Calculated properties

r2SCAN+D3(BJ)-ATM run on C8H7BrS2 (P-1, #2) (remark: without LO-TO splitting) finished: highest optical phonon frequency at Γ = 3231 cm⁻¹
LDA run on AlNi12P3 (P4/mmm, #123) finished: DOS within ~0.4 eV of EF = 0.739 states/eV per atom